First-principles data

* the reaction CHCHO* → C2H2* + O* on Ir(211): r2SCAN+rVV10//rev-vdW-DF2 (remark: the same calculation in rev-vdW-DF2 missed its lab check) forward activation barrier from the adsorbed reactant 0.89 eV
* reaction Ta((CH3)3CN)(N(CH3)2)* → Ta((CH3)3CN)* + N(CH3)2* on Al-terminated Al3Ta(110): rev-vdW-DF2 (remark: this method missed its lab check; an earlier saddle may be higher) forward activation barrier from the adsorbed reactant 1.13 eV